{"compound": "tetragonal RaZnAm₂S₅", "space_group": "I4/mcm", "method": "r2SCAN", "net magnetic moment μ [Bohr magnetons per atom]": 1.33}
{"compound": "rhombohedral Rb₄CaCe₃S₈", "space_group": "R3̄m", "method": "r2SCAN+rVV10", "net magnetic moment μ [Bohr magnetons per atom]": 0.12}